{"formula": "aqueous cleavage of the Si-O bond of Si(C(CH3)3)(CH3)2-OSiH3 (a cluster model of a silylated oxide or low-k film) by water", "case": "3 further explicit waters, in pure water, direct path with no adduct", "xc": "r2SCAN-D4/SMD//B3LYP-D4", "remark": "this method missed its lab check", "free energy of the pre-reaction complex with respect to the isolated reactants at 25 °C [kJ/mol]": 16.4, "ΔG‡ relative to separated reactants (Si-O forming, Si-O breaking, 4 H transfers, 25 °C) [kJ/mol]": 151.2, "ΔG(separated reactants → product complex) at 25 °C [kJ/mol]": 22.9}
{"formula": "acid hydrolysis of the B-O bond in B(OH)2-OSi(OH)3 (a borosilicate glass cluster model) with H3O⁺ in aqueous solution", "case": "2 further explicit waters, etchant at 1 mol/L, associative path", "xc": "ωB97M-V/SMD//B3LYP-D4", "remark": "this method missed its lab check; probably too high, as the hydronium must stay beside the bond", "free energy of the pre-reaction complex with respect to the isolated reactants at 25 °C [kJ/mol]": 23.3, "G(TS1) − G(separated reactants) for B–O formation at 25 °C [kJ/mol]": 54.0, "free energy of intermediate 1 (adduct) at 25 °C with respect to the separated reactants [kJ/mol]": 48.0, "free energy of intermediate 2 (an adduct) with respect to the isolated reactants at 25 °C [kJ/mol]": 63.3, "Gibbs free energy of TS3 (B-O bond cleavage and H transfer) relative to the separated reactants at 25 °C [kJ/mol]": 65.6, "ΔG(separated reactants → product complex) at 25 °C [kJ/mol]": 32.2}
{"formula": "aqueous cleavage of the Ge-Si bond of Ge(OH)2-Si on an edge of a ten-atom cage cut from silicon and capped with H, as on a (100) face, with Si elsewhere (a cluster model of SiGe) by water", "case": "3 further explicit waters, in pure water, direct path with no adduct", "xc": "ωB97M-V/SMD//B3LYP-D4", "remark": "this method missed its lab check", "free energy of the pre-reaction complex with respect to the isolated reactants at 25 °C [kJ/mol]": 6.0, "Gibbs free energy of the intermediate (bond cleaved, new group on the central atom) relative to the separated reactants at 25 °C [kJ/mol]": 125.8, "relative Gibbs energy of TS2 (hydrogen transfer, 25 °C, separated reactants as zero) [kJ/mol]": 126.5, "ΔG(separated reactants → product complex) at 25 °C [kJ/mol]": 10.9}
{"formula": "Si-H bond oxidation by H2O2 in aqueous solution (Si cluster model Si(SiH3)3-H)", "case": "2 further explicit waters, etchant at 1 mol/L, multistep oxidation", "xc": "LC-ωPBE-D3(BJ)/SMD//B3LYP-D4", "remark": "this method missed its lab check", "free energy of the pre-reaction complex with respect to the isolated reactants at 25 °C [kJ/mol]": 26.6, "G(TS1) − G(separated reactants) for Si–O formation at 25 °C [kJ/mol]": 132.1, "Gibbs energy of the addition intermediate at 25 °C measured from the isolated reactants [kJ/mol]": 125.8, "ΔG‡ of TS2 measured from the separated reactants at 25 °C (H–O formation with Si–H and O–O scission) [kJ/mol]": 161.9, "ΔG(separated reactants → product complex) at 25 °C [kJ/mol]": -383.5}
{"formula": "reaction of aqueous HF with SiH(SiH3)(OH)-H (a cluster model of silicon) that breaks the Si-H bond", "case": "3 further explicit waters, etchant at 1 mol/L, associative path", "xc": "ωB97M-V/C-PCM//B3LYP-D4", "remark": "this method missed its lab check", "free energy of the pre-reaction complex with respect to the isolated reactants at 25 °C [kJ/mol]": 22.5, "Gibbs energy of the addition intermediate at 25 °C measured from the isolated reactants [kJ/mol]": 63.9, "Gibbs free energy of TS2 (Si–H bond cleavage with H transfer) relative to the separated reactants at 25 °C [kJ/mol]": 68.9, "ΔG(separated reactants → product complex) at 25 °C [kJ/mol]": -74.1}
{"formula": "splitting of the germanium model compound GeH2(GeH3)-GeH3 at the Ge-Ge bond by the OH⁻ anion in water", "case": "1 further explicit water, etchant at 1 mol/L, direct path with no adduct", "xc": "ωB97M-V/SMD//B3LYP-D4", "remark": "this method missed its lab check; with so few waters the separated reactants lie too high, so the etchant seems too reactive", "free energy of the pre-reaction complex with respect to the isolated reactants at 25 °C [kJ/mol]": 27.1, "Gibbs free energy of the intermediate (bond cleaved, new group on the central atom) relative to the separated reactants at 25 °C [kJ/mol]": 49.6, "relative Gibbs energy of TS2 (hydrogen transfer, 25 °C, separated reactants as zero) [kJ/mol]": 91.3, "ΔG(separated reactants → product complex) at 25 °C [kJ/mol]": 37.4}
{"formula": "Si-C bond rupture in the Si(OH)3-CF3 model cluster by OH⁻(aq), representing a pristine or plasma-processed low-k film", "case": "3 further explicit waters, etchant at 1 mol/L, associative path", "xc": "ωB97M-V/SMD//B3LYP-D4", "remark": "this method missed its lab check", "free energy of the pre-reaction complex with respect to the isolated reactants at 25 °C [kJ/mol]": -33.8, "Gibbs free energy difference ΔG at 25 °C of transition state 1 (Si-O formation accompanied by H transfer) with respect to the sum of the isolated reactants [kJ/mol]": 16.2, "Gibbs energy of the addition intermediate at 25 °C measured from the isolated reactants [kJ/mol]": -41.2, "G(TS2) − ΣG(isolated reactants) for Si–C bond breaking with H transfer at 25 °C [kJ/mol]": -1.6, "ΔG(separated reactants → product complex) at 25 °C [kJ/mol]": -127.8}
{"formula": "oxidation of the Ge–Si bond in Ge(SiH3)2(OH)-SiH3 (a cluster model of SiGe) by aqueous H2O2 in the presence of F⁻", "case": "3 further explicit waters, etchant at 1 mol/L, its parts already together, multistep oxidation", "xc": "LC-ωPBE-D3(BJ)/SMD//B3LYP-D4", "remark": "this method missed its lab check", "free energy of the pre-reaction complex with respect to the isolated reactants at 25 °C [kJ/mol]": 8.2, "G(TS1) − G(separated reactants) for Si–F formation at 25 °C [kJ/mol]": 44.5, "free energy of INT1 (bond still intact) relative to isolated reactants at 25 °C [kJ/mol]": 28.1, "free energy of INT2 (bond broken, no replacement group bound) with respect to the isolated reactants at 25 °C [kJ/mol]": 38.8, "ΔG_IM3 relative to the separated reactants, broken bond left unreplaced, 25 °C [kJ/mol]": 34.8, "G_rel of the 4th TS (Si–F bond-breaking step, 25 °C, separated reactants as reference) [kJ/mol]": 82.6}
{"formula": "the aqueous cleavage of the Si-N bond of SiF3-NHSiH3 (a cluster model of silicon nitride) by water", "case": "1 further explicit water, in pure water, associative path", "xc": "ωB97M-V/C-PCM//B3LYP-D4", "remark": "this method missed its lab check", "free energy of the pre-reaction complex with respect to the isolated reactants at 25 °C [kJ/mol]": 18.2, "G(TS1) − G(separated reactants) for Si–O formation at 25 °C [kJ/mol]": 19.2, "free energy of intermediate 1 (adduct) at 25 °C with respect to the separated reactants [kJ/mol]": 14.1, "G(TS2, 2 H transfers) − G(separated reactants) at 25 °C [kJ/mol]": 67.4, "free energy of intermediate 2 (an adduct) with respect to the isolated reactants at 25 °C [kJ/mol]": -20.4, "ΔG(separated reactants → product complex) at 25 °C [kJ/mol]": -42.5}
{"formula": "NH3-facilitated water attack on cluster-modeled SiCN (Si(CH3)2(NH2)-NHSiH3) with Si-N bond rupture in an aqueous medium", "case": "3 further explicit waters, etchant at 1 mol/L, associative path", "xc": "r2SCAN-D4/SMD//B3LYP-D4", "remark": "this method missed its lab check", "free energy of the pre-reaction complex with respect to the isolated reactants at 25 °C [kJ/mol]": 16.4, "Gibbs free energy difference ΔG at 25 °C of transition state 1 (Si-O formation accompanied by H transfer) with respect to the sum of the isolated reactants [kJ/mol]": 79.7, "Gibbs energy of the addition intermediate at 25 °C measured from the isolated reactants [kJ/mol]": 12.2, "ΔG(TS2, Si–N cleavage + 2 H transfers) vs. separated reactants at 25 °C [kJ/mol]": 47.1, "ΔG(separated reactants → product complex) at 25 °C [kJ/mol]": -16.9}
{"formula": "Ga(OH)2(H2O)-OSi(OH)3 + HF2⁻ reaction in water (Ga–O bond breaking, Ga silicate cluster model)", "case": "3 further explicit waters, etchant at 1 mol/L, a path on which the metal first binds the new group", "xc": "ωB97M-V/SMD//B3LYP-D4", "remark": "this method missed its lab check; includes the metal's uptake of water; the metal may hold too few waters; forms with a further bridge, which can be much lower, were left out", "free energy of the pre-reaction complex with respect to the isolated reactants at 25 °C [kJ/mol]": -19.8, "ΔG‡ for H transfer via TS3 measured from the separated reactants at 25 °C [kJ/mol]": -15.1}
{"formula": "the aqueous oxidation of the Si-H bond of SiH(GeH3)2-H (a cluster model of SiGe) by H2O2 with HCl", "case": "3 further explicit waters, etchant at 1 mol/L, its parts already together, one-step oxidation", "xc": "PBE0-D3(BJ)/SMD//B3LYP-D4", "remark": "this method missed its lab check", "free energy of the pre-reaction complex with respect to the isolated reactants at 25 °C [kJ/mol]": 30.6, "ΔGTS relative to separated reactants, Si-O formation, H-O formation, Si-H scission, O-O scission and H transfer, 25 °C [kJ/mol]": 118.6, "ΔG(separated reactants → product complex) at 25 °C [kJ/mol]": -401.1}
{"formula": "cleavage of the Si–O bond in Si(OH)2F-OH by aqueous H2F3⁻", "case": "3 further explicit waters, etchant at 1 mol/L, associative path", "xc": "LC-ωPBE-D3(BJ)/SMD//B3LYP-D4", "remark": "this method missed its lab check", "free energy of the pre-reaction complex with respect to the isolated reactants at 25 °C [kJ/mol]": 4.7, "G(TS1) − G(separated reactants) for Si–F formation at 25 °C [kJ/mol]": 39.1, "free energy of intermediate 1 (adduct) at 25 °C with respect to the separated reactants [kJ/mol]": 6.9, "G(TS2, 3 H transfers) − G(separated reactants) at 25 °C [kJ/mol]": 22.5, "free energy of intermediate 2 (an adduct) with respect to the isolated reactants at 25 °C [kJ/mol]": 15.9, "G(TS3, Si-O breaking) − ΣG(isolated reactants) at 25 °C [kJ/mol]": 28.0}
{"formula": "the aqueous oxidation of the Si-Ge bond of Si(GeH3)2(OH)-GeH3 (a cluster model of SiGe) by H2SO5", "case": "3 further explicit waters, etchant at 1 mol/L, its parts already together, multistep oxidation", "xc": "ωB97M-V/C-PCM//B3LYP-D4", "remark": "this method missed its lab check", "free energy of the pre-reaction complex with respect to the isolated reactants at 25 °C [kJ/mol]": 18.7, "Gibbs energy of the addition intermediate at 25 °C measured from the isolated reactants [kJ/mol]": 84.9, "Gibbs free energy of TS2 relative to the free reactants at 25 °C (Ge–O forms, Si–Ge breaks, O–O breaks and 2 H transfers) [kJ/mol]": 83.9, "ΔG(separated reactants → product complex) at 25 °C [kJ/mol]": -429.7}
{"formula": "aqueous cleavage of the Si-O bond of Si(C(CH3)3)(OH)2-OSiH3 (a cluster model of a low-k film or a silane's monolayer) by acid hydrolysis with H3O⁺", "case": "3 further explicit waters, etchant at 1 mol/L, associative path", "xc": "LC-ωPBE-D3(BJ)/SMD//B3LYP-D4", "remark": "this method missed its lab check; probably too high, as the hydronium must stay beside the bond", "free energy of the pre-reaction complex with respect to the isolated reactants at 25 °C [kJ/mol]": 31.4, "Gibbs free energy of the first transition state (Si-O bond formation and 2 H transfers) relative to the separated reactants at 25 °C [kJ/mol]": 105.9, "Gibbs energy of the addition intermediate at 25 °C measured from the isolated reactants [kJ/mol]": 102.9, "ΔG(separated reactants → product complex) at 25 °C [kJ/mol]": 52.0}
{"formula": "aqueous cleavage of the Si-O bond of Si(CH3)2-O in the ring Si(CH3)2O(SiH2O) (a cluster model of a low-k organosilicate) by water (helped by H3PO4)", "case": "3 further explicit waters, etchant at 1 mol/L, associative path", "xc": "LC-ωPBE-D3(BJ)/SMD//B3LYP-D4", "remark": "this method missed its lab check", "free energy of the pre-reaction complex with respect to the isolated reactants at 25 °C [kJ/mol]": 21.8, "Gibbs energy of the addition intermediate at 25 °C measured from the isolated reactants [kJ/mol]": 36.3, "ΔG(TS2, Si–O cleavage + 2 H transfers) vs. separated reactants at 25 °C [kJ/mol]": 43.5}
{"formula": "Si–O bond cleavage in Si(OH)2F-OSi(OH)3 (a cluster model of SiO2) by HF2⁻ in aqueous solution", "case": "2 further explicit waters, etchant at 1 mol/L, associative path", "xc": "ωB97M-V/C-PCM//B3LYP-D4", "remark": "this method missed its lab check", "free energy of the pre-reaction complex with respect to the isolated reactants at 25 °C [kJ/mol]": -13.9, "G(TS1) − G(separated reactants) for Si–F formation at 25 °C [kJ/mol]": 18.0, "Gibbs energy of the addition intermediate at 25 °C measured from the isolated reactants [kJ/mol]": 1.5, "Gibbs free energy ΔG at 25 °C of the second transition state, in which the Si–O bond breaks and H is transferred, referenced to infinitely separated reactants [kJ/mol]": 26.5, "ΔG(separated reactants → product complex) at 25 °C [kJ/mol]": -18.6}
{"formula": "the aqueous oxidation of the Si-Si bond of Si(SiH3)(OH)2-SiH3 (a cluster model of silicon) by HO2⁻", "case": "1 further explicit water, etchant at 1 mol/L, multistep oxidation", "xc": "LC-ωPBE-D3(BJ)/SMD//B3LYP-D4", "remark": "this method missed its lab check; with so few waters the separated reactants lie too high, so the etchant seems too reactive", "free energy of the pre-reaction complex with respect to the isolated reactants at 25 °C [kJ/mol]": -6.7, "Gibbs energy of the addition intermediate at 25 °C measured from the isolated reactants [kJ/mol]": 1.3, "Gibbs free energy of TS2 (Si–O formation, Si–Si and O–O cleavage, H transfer) relative to the separated reactants at 25 °C [kJ/mol]": 32.0, "ΔG(separated reactants → product complex) at 25 °C [kJ/mol]": -541.9}